Computed values

[r²SCAN ΔSCF on r²SCAN+rVV10 geometries] bare (0001) surface of α-Al2O3, C atom (bonded to N and 2 C; C-N 1.36 Å, C-C 1.40 to 1.41 Å) of intact adsorbed benzotriazole, adsorbate coverage of 0.73 per nm² (remark: its lab check passed, but had no case like this): core-level C 1s binding energy (from the vacuum level of the adsorbate-free surface, calibrated to one measured line) = 290.91 eV
[scalar-relativistic ωB97M-V] an isolated pair of neutral Na and Te atoms, lowest electronic state found, classical scattering by the repulsive part of the potential, by centre-of-mass energy (remark: not checked against measurements): momentum-transfer cross section (at 100 eV) = 3.66 Å², momentum-transfer cross section (at 300 eV) = 2.21 Å², momentum-transfer cross section (at 1000 eV) = 1.09 Å²
[B3LYP-D4/C-PCM with no outer waters] aqueous [Hf(OH)(H2O)7]³⁺, dodecahedral, singlet: O-H bond length of the most positive H = 0.973 Å, zero-point energy = 492.5 kJ/mol, coordination number of Hf = 8
[optB88-vdW//r²SCAN+rVV10] clean ruthenium (0001) surface, reaction [C2H2O2]H* + RuO4 → [C2H2O2]ORuO2(OH)* at a full inhibitor layer of acetic acid (bound by AcOH → C2H3O2* + ½ H2; 7.6 per nm²), supercell area of 1.57 nm² (remark: not checked against measurements): reaction energy (from the separated reactants to the adsorbed products) = -0.97 eV
[r²SCAN+rVV10] bare Mo(110), surface Mo atom (bonded to 10 Mo, and to C and Ru of the adsorbate; 0.1 Å above the adsorbate-free surface's top heavy atom; one of 2 alike) beside the adsorbed product of the step Ru(dmbd)(CO)3 → Ru(dmbd)(CO)2* + CO* (dmbd = 2,3-dimethylbutadiene), coverage 0.89 per nm² (remark: the product may have lower forms): shortest bond length Mo-Mo = 2.67 Å, longest bond length Mo-Mo = 3.29 Å, bond length Mo-C (to the adsorbate) = 2.29 Å, bond length Mo-Ru (to the adsorbate) = 2.67 Å
[r2SCAN meta-GGA] hexagonal LiPd in P-6m2, hexagonal (remark: not checked against measurements): share of the Fermi surface area (open sheets) = 79 %, share of the Fermi surface area (closed electron pockets) = 21 %
[scalar-relativistic r²SCAN] free pair of neutral nitrogen and aluminum atoms, ΔE = E_pair − ΣE_atom, lowest electronic state identified (remark: not checked against measurements): interaction energy (1.3 Å apart) = 2.292 eV, interaction energy (1.4 Å apart) = -0.091 eV, interaction energy (1.5 Å apart) = -1.360 eV
[r2SCAN meta-GGA] amorphous oxide with a metal composition of In:Ga:Zn = 5:1:3, O atom (bonded to 3 In and 1 Zn at 1.98 to 2.44 Å), defect-free quenched configuration #2 (remark: such values missed their lab check; a learned potential made the glass): quadrupole coupling C_Q of ¹⁷O = 3.70 MHz, field-gradient asymmetry η = 0.82
[r²SCAN+rVV10] 2H-molybdenum ditelluride in P63/mmc, hexagonal, interstitial Si atom (remark: a lower state may be missing; the spin is unsure): unpaired electrons (charge +1) = 1, unpaired electrons (charge 0) = 0.0, local moment on the Si atom (charge +1, in its PAW sphere) = 0.00 μB
[transition-state theory on HSE06-D3(BJ)//r²SCAN+rVV10 (no better than guessing on published processes)] amorphous Si3N4 bearing 4.3 NH2 and 4.3 NH nm⁻² compared with amorphous SiO2 bearing 4.1 OH nm⁻², initial uptake of MoCl5 after the inhibitor (dimethylamino)trimethylsilane (100 Pa; a full layer wherever it stays), precursor partial pressure 10 Pa (remark: r2SCAN+rVV10 missed its lab check on sticking probabilities; first steps on ideal surfaces, not a film's selectivity; one patch of a glass that a learned potential made; the slab has a lower form; this approach missed its lab check on selectivity): log10 of the uptake rate on Si3N4 over that on SiO2 (250 °C) = 15.2
[LC-ωPBE-D3(BJ)/SMD//B3LYP-D4] wet-chemical oxidation of the germanium–tin bond in GeH3–SnH3 (GeSn cluster model) by aqueous peracetic acid, single-step oxidation in 1 M etchant, 3 extra water molecules treated explicitly (remark: this method missed its lab check): Gibbs energy of the reactant complex relative to the separated reactants (25 °C) = 20.7 kJ/mol, Gibbs energy of the transition state relative to the separated reactants (Ge-O forms, Sn-O forms, Ge-Sn breaks and O-O breaks, 25 °C) = 163.6 kJ/mol, Gibbs energy of the product complex relative to the separated reactants (25 °C) = -348.5 kJ/mol
[transition-state theory on rev-vdW-DF2//r²SCAN+rVV10] clean tungsten (110) surface, reaction Hf(NO3)4 → HfN4O12* (with its ring open) at a full inhibitor layer of bis(dimethylamino)dimethylsilane (bound by SiMe2(NMe2)2 → SiC4H12N* + C2H6N*; 1.3 per nm²), 1.48 nm² periodic slab, gas held at 10 Pa (remark: not checked against measurements; a product has no bond to the surface, and might desorb; other bonds change too; the adsorbed precursor is ionized, so this holds only at about one per cell; with estimated vibrations): log10 of the net rate per site in s⁻¹, ignoring competing reactions (150 °C) = 4.1, log10 of the net rate per site in s⁻¹, ignoring competing reactions (250 °C) = 4.0, log10 of the net rate per site in s⁻¹, ignoring competing reactions (350 °C) = 4.0
[transition-state theory on ωB97M-V//r²SCAN+rVV10] H-terminated Ge(001)-(2×1), reaction SiH2Cl2(g) + H* → SiHCl2* + H2(g) (exchange with a surface group; the two bonds swap partners) at a surface Ge atom, surface supercell of 2.56 nm² (remark: not checked against measurements; a lower path may exist): log10 of the rate of crossing the barrier in s⁻¹ (from the gas at 1 Torr, per free site, 300 °C) = -17.4, log10 of the rate of crossing the barrier in s⁻¹ (from the gas at 1 Torr, per free site, 400 °C) = -14.5, log10 of the rate of crossing the barrier in s⁻¹ (from the gas at 1 Torr, per free site, 500 °C) = -12.3, log10 of the rate constant of crossing the barrier in s⁻¹ (from the adsorbed state, 300 °C) = -9.2, log10 of the rate constant of crossing the barrier in s⁻¹ (from the adsorbed state, 400 °C) = -6.0, log10 of the rate constant of crossing the barrier in s⁻¹ (from the adsorbed state, 500 °C) = -3.6
[CCSD(T)//ωB97X-D3(BJ)] the gas-phase dissociation ZnEtCl → ZnCl + C2H5 (remark: not checked against measurements): bond dissociation energy at 0 K = 3.10 eV
[transition-state theory on ωB97M-V//r²SCAN+rVV10] hydroxylated monoclinic ZrO2(-111) with 4.5 bridging OH nm⁻², reaction O-H* + HfCp2Me2 → O-Hf(C5H5)2Me* + CH4 (HfCp2Me2 = bis(cyclopentadienyl)dimethylhafnium), 1.33 nm² periodic slab, gas held at 10 Pa (remark: r2SCAN+rVV10 missed its lab check on sticking probabilities): log10 of the reverse rate constant in s⁻¹ (250 °C) = -8.5, log10 of the reaction probability per collision (250 °C) = -0.9
[r²SCAN ΔSCF on HSE06 geometries] monoclinic HfO2(001) on amorphous SiO2, O atom (bonded to 2 Hf at 2.03 to 2.07 Å and 1 La at 2.27 Å; bonded to the added La; 2.0 Å into the monoclinic HfO2 from the interface) at an O vacancy with 2 La in place of 2 Hf beside it (charge -2; 1.0 Å into the monoclinic HfO2 from the interface) in a stack (remark: atoms' shifts narrowly missed their lab check; one small model of the interface; includes a wider rearrangement of the stack): core-level O 1s binding-energy shift (relative to the mean line inside the monoclinic HfO2 without the defect) = -1.03 eV
[detailed balance with unit sticking on r²SCAN+rVV10//rev-vdW-DF2] O2 on Si-terminated tetragonal MoSi2(112) (remark: the same calculation in rev-vdW-DF2 missed its lab check on binding energies; the surface itself rearranges; some starts fell apart, so it may be short-lived): log10 of the desorption rate constant in s⁻¹ (200 °C) = -7.6, log10 of the desorption rate constant in s⁻¹ (300 °C) = -3.4, log10 of the desorption rate constant in s⁻¹ (400 °C) = -0.5
[r2SCAN meta-GGA] heavily tin-doped 3C-SiC (F-43m) with 0.926% carbon-site substitution (4.5×10²⁰ cm⁻³), regularly spaced neutral dopants, constrained to the pristine r2SCAN cell, no SO coupling (remark: not checked against measurements): calculated mean energy of the impurity band in the gap (above the valence band edge) = 0.76 eV, calculated bottom of the impurity band in the gap (above the valence band edge) = 0.70 eV, calculated top of the impurity band in the gap (above the valence band edge) = 0.83 eV, filling of the impurity band in the gap = 100 %, share on Sn of the impurity band in the gap = 31 %, share on Sn's neighbors of the impurity band in the gap = 19 %
[transition-state theory on ωB97M-V//r²SCAN+rVV10] F-terminated amorphous SiO2 (4.1 F nm⁻²), reaction HfCl4 → HfCl3* + Cl* (opening one of the surface's Si-O bonds), 1.45 nm² periodic slab, gas held at 10 Pa (remark: r2SCAN+rVV10 missed its lab check on sticking probabilities; one patch of a glass that a learned potential made; the product can fall back, so it assumes a further step that takes 1 s; the slab has a lower form; with estimated vibrations): log10 of the net rate per site in s⁻¹, ignoring competing reactions (150 °C) = -7.6, log10 of the net rate per site in s⁻¹, ignoring competing reactions (250 °C) = -8.1, log10 of the net rate per site in s⁻¹, ignoring competing reactions (350 °C) = -8.9, log10 of the net rate per site in s⁻¹, ignoring competing reactions (450 °C) = -9.5
[harmonic transition-state theory on optB88-vdW//rev-vdW-DF2] surface decomposition of TaI3* to TaI2* + I* on the Si termination of TaSi2(10-12) (remark: the same calculation in rev-vdW-DF2 missed its lab check on barriers; the surface itself rearranges): log10 of the forward rate constant in s⁻¹ (200 °C) = 10.7, log10 of the forward rate constant in s⁻¹ (300 °C) = 11.0, log10 of the forward rate constant in s⁻¹ (400 °C) = 11.3, log10 of the backward rate constant in s⁻¹ (300 °C, per site at unit coverages) = 10.2
[LAK on r²SCAN geometries] a-InGaZnO4, Ga atom (bonded to 4 O and 1 H; to 4 O without the defect; 1.80 Å from the defect) at interstitial H (charge -1; as H on metal; nearest metals Zn at 1.7 Å, Ga at 1.8 Å, Zn at 2.7 Å, Ga at 2.9 Å and Zn at 3.0 Å) (remark: such values missed their lab check; a learned potential made the glass; usually not the lowest form at this charge): quadrupole coupling C_Q of ⁷¹Ga = 20.3 MHz
[ωB97M-V//ωB97X-D3(BJ)] gaseous HfCpBr, name: bromo(cyclopentadienyl)hafnium (remark: a ground state's spin is unsure; spin-contaminated): electronic energy of the triplet relative to the singlet = 0.23 eV
[PBEsol on HSE06 geometries] silicon (Si), pair made of a substitutional Zn impurity and a substitutional Sb impurity, charge 0, spin 1/2, about Cs symmetry, nucleus: Si with 4 Si at 2.36 to 2.37 Å, 2.36 Å from the atom with the most spin, mean of 2 alike (remark: probably depends on the cell's size; the isotropic part lacks core polarization): isotropic ²⁹Si hyperfine coupling a = -4.91 MHz, axial ²⁹Si hyperfine coupling b (A∥ = a + 2b) = -3.79 MHz
[ωB97X-D3(BJ)] gaseous CuClBr⁺, singlet, rearranged, cation of: bromochlorocopper: Hirshfeld charge on the Cu atom = 0.67 e, Hirshfeld charge on the Cl atom = 0.11 e, Hirshfeld charge on the Br atom = 0.22 e